La3PAs2 (Immm), (001)-oriented surface, 12.9 Å thick film
functional: DFT (LDA)
DOS near EF (about ±0.2 eV): 0.239 states/eV per atom

SrTiIr (P4/nmm)
functional: DFT-PBEsol
DOS near EF (about ±0.2 eV): 1.105 states/eV per atom

Y6RuSb2 (P-62m), (10-10) surface, 21.1 Å film
functional: hybrid DFT (HSE06)
DOS near EF (about ±0.2 eV): 0.668 states/eV per atom

HfTaNb (P3m1)
functional: BEEF-vdW
DOS near EF (about ±0.2 eV): 1.325 states/eV per atom
mean Fermi speed: 3.011 10⁵ m/s

bcc V
functional: WC
DOS near EF (about ±0.2 eV): 1.799 states/eV per atom
mean Fermi speed: 3.948 10⁵ m/s

ScPdNiGa (F-43m)
functional: DFT-PBEsol
DOS near EF (about ±0.2 eV): 0.540 states/eV per atom
mean Fermi speed: 5.405 10⁵ m/s
modulus of rigidity (Hill average): 37.52 GPa
Young's modulus (Voigt–Reuss–Hill average): 103.7 GPa
elastic constant C11: 173.0 GPa
elastic constant C12: 132.9 GPa

Pd4Te (P-42_1c), (110)-oriented surface, 3.8 Å thick film
functional: r2SCAN+SOC
DOS near EF (about ±0.2 eV): 0.958 states/eV per atom

NiBi4 (P4/nbm), (101)-oriented surface, 9.0 Å thick film
functional: hybrid DFT (HSE06)
remark: doubtful
DOS near EF (about ±0.2 eV): 0.354 states/eV per atom

TaSn, film with its surfaces parallel to the (001) planes, roughly 11 Å in thickness, outermost Sn sites occupied by Pb
functional: hybrid DFT (HSE06)
DOS near EF (about ±0.2 eV): 0.339 states/eV per atom

V6W5Mo (Immm), (001)-oriented surface, 12.9 Å thick film
functional: DFT (r2SCAN)
DOS near EF (about ±0.2 eV): 0.867 states/eV per atom

Pd4AuSn (C2/m), (110)-oriented surface, 14.2 Å thick film
functional: optPBE-vdW
DOS near EF (about ±0.2 eV): 0.464 states/eV per atom

NpNi2Ge2 (I4/mmm), (100) surface, 8.0 Å film
functional: SOGGA
remark: not the ground state
DOS near EF (about ±0.2 eV): 1.991 states/eV per atom
DOS spin polarization near EF: 73.88 %
maximum local spin moment: 3.921 μ_B

Ca3AgIn2 (P4/mmm)
functional: rev-vdW-DF2
remark: doubtful
DOS near EF (about ±0.2 eV): 0.511 states/eV per atom

Ti3Fe2Ga (P4/mmm)
functional: hybrid DFT (HSE06)
DOS near EF (about ±0.2 eV): 0.262 states/eV per atom

YPtGa4 (Cmcm), (110) surface, 8.1 Å film
functional: hybrid DFT (HSE06)
DOS near EF (about ±0.2 eV): 0.383 states/eV per atom

Ba3MnSb2O6 (P-3m1), (10-10)-oriented surface, 15.0 Å thick film
functional: DFT (r2SCAN)
DOS near EF (about ±0.2 eV): 0.169 states/eV per atom
DOS spin polarization near EF: 23.94 %